PBE predicts that the (10-11) surface of rhombohedral Au4Ag in R-3m (5.0-Å-thick slab) has a near-Fermi-level density of states (DOS, window half-width ≈ 0.2 eV) of 0.318 states/eV per atom. r²SCAN predicts that the (100) surface of C38-type manganese aluminum germanide (9.6-Å-thick slab) has a near-Fermi-level density of states (DOS, window half-width ≈ 0.2 eV) of 0.391 states/eV per atom, a near-EF spin polarization of -29.54 % and a maximum local spin moment of 3.211 μ_B. PBE gives a slab cut parallel to the (100) plane of TiGa3 (ca. 8 Å thick, outermost gallium exchanged for silicon) a near-Fermi-level density of states (DOS, window half-width ≈ 0.2 eV) of 0.457 states/eV per atom. RPBE predicts that tetragonal NaAlSi in P4/nmm has a near-Fermi-level density of states (DOS, window half-width ≈ 0.2 eV) of 0.131 states/eV per atom. LDA gives orthorhombic NbWB2 in Amm2 a near-Fermi-level density of states (DOS, window half-width ≈ 0.2 eV) of 0.365 states/eV per atom and an avg. Fermi velocity vF of 6.004 10⁵ m/s. PBE gives the (110) surface of Cu in Fm-3m (6.3 Å film) (remark: doubtful) a near-Fermi-level density of states (DOS, window half-width ≈ 0.2 eV) of 0.351 states/eV per atom. PBEsol gives the (100) surface of PdNiGe2 in Pmn21 (3.6 Å film) a near-Fermi-level density of states (DOS, window half-width ≈ 0.2 eV) of 0.607 states/eV per atom. PW91 predicts that the (110) surface of L10 FeNi in P4/mmm (3.5-Å-thick slab) has a near-Fermi-level density of states (DOS, window half-width ≈ 0.2 eV) of 0.980 states/eV per atom, a near-EF spin polarization of -63.14 % and a maximum local spin moment of 2.857 μ_B. LDA predicts that orthorhombic TaNbAsP in Imm2 has a near-Fermi-level density of states (DOS, window half-width ≈ 0.2 eV) of 0.152 states/eV per atom and an avg. Fermi velocity vF of 3.359 10⁵ m/s. LDA gives the (100) surface of ε-Au3In (9.4-Å-thick slab) a near-Fermi-level density of states (DOS, window half-width ≈ 0.2 eV) of 0.408 states/eV per atom. PBEsol gives the (11-20) surface of rhombohedral GeSiCSn in R3m (5.7-Å-thick slab) a near-Fermi-level density of states (DOS, window half-width ≈ 0.2 eV) of 0.474 states/eV per atom. r2SCAN+SOC predicts that the (11-20) surface of hexagonal ThCd2 in P6/mmm (15.1-Å-thick slab) (remark: doubtful) has a near-Fermi-level density of states (DOS, window half-width ≈ 0.2 eV) of 0.927 states/eV per atom.